Compound, Space group, Theory, E(VB) − E(VB−1) [eV]
SnP2O7, "P-1, No. 2", r²SCAN, 0.02
TlAu2P, "I-42d, No. 122", r2SCAN+rVV10, 0.06
RbCaIBr2, P4mm, r2SCAN+rVV10, 0.00
PbUZrO6, P-31c, r²SCAN, 0.74
AgAlS2, R-3m, r²SCAN, 0.00
BiLaRa2O6, "R-3, No. 148", r²SCAN, 0.00
AgLiK2Cl4, "Imma, No. 74", r2SCAN+rVV10, 0.02
Tb2SiO4Se, Pbcm, r²SCAN, 0.00
VSr2N3, "Cmcm, No. 63", r²SCAN, 0.00
ErCrO5H, "P21/c, No. 14", r²SCAN, 0.00
C12H16Cu2N8, "Fdd2, No. 43", r2SCAN+rVV10, 0.00
TlC3H2Se, P-1, r²SCAN, 0.03
FrScO2, Pna21, r²SCAN, 0.00
C7H10N6O8S, P-1, r2SCAN+rVV10, 0.12
RbZnP, P-6m2, r2SCAN+rVV10, 0.00
MgLa2N2Cl2, "I4/mmm, No. 139", r²SCAN, 0.95
C12H8Br2N2O2Ru, "Pc, No. 7", r2SCAN+rVV10, 0.05
C11H13BrO, P21, r2SCAN+rVV10, 0.00
ZrRb2Cl8, "C2/m, No. 12", r2SCAN+rVV10, 0.11
C2H8N6NiS2, "P21/c, No. 14", r2SCAN+rVV10, 0.00
BaN2Br2, P-3m1, r2SCAN+rVV10, 0.12
C8H14Cl2N2O2Pd, P-1, r2SCAN+rVV10, 0.07
U2RaO7, "I41/amd, No. 141", r²SCAN, 0.00
Mg3CaSi3O10, "P-1, No. 2", r²SCAN, 0.00
(N2H6)(C2O2N8), P-1, r2SCAN+rVV10, 0.48
C30H14F10, "P-1, No. 2", r2SCAN+rVV10, 1.05
Tl3Bi2InS6, C2/m, r2SCAN+rVV10, 0.25
LaC6N9, "Cmcm, No. 63", r²SCAN, 0.00
C18H12CuKN2O2, "P-1, No. 2", r2SCAN+rVV10, 0.02
OsC4O4Cl2, C2/c, r2SCAN+rVV10, 0.00
LiZnPSe4, I-4, r2SCAN+rVV10, 0.57
Na3Mg2PaTe6, C2/m, r2SCAN+rVV10, 0.08